{"compound": "N diffusion along the Σ5 (210)[001] symmetric tilt grain boundary in fcc Cu", "method": "RPBE", "remark": "the same calculation in r2SCAN missed its lab check", "energy of substitutional N relative to the lowest-energy N configuration there [eV]": 0.41, "energy of N in the interstitial position above its ground-state configuration there [eV]": 0.00}
{"compound": "N diffusion along the coincidence interface of Mo(001) with TiN(001)", "system": "8:9 supercell match, relative rotation 45°, with the strain (-0.7% and -0.7%) applied to TiN", "method": "RPBE", "remark": "the same calculation in r2SCAN missed its lab check; an idealized interface", "energy of substitutional N relative to the lowest-energy N configuration there [eV]": 0.00, "energy of N in the interstitial position above its ground-state configuration there [eV]": 0.14}
{"compound": "nitrogen diffusion in the W lattice", "method": "DFT (PBEsol)", "remark": "the same calculation in r2SCAN missed its lab check", "energy of substitutional N relative to the lowest-energy N configuration there [eV]": 0.80, "energy of N in the interstitial position above its ground-state configuration there [eV]": 0.00}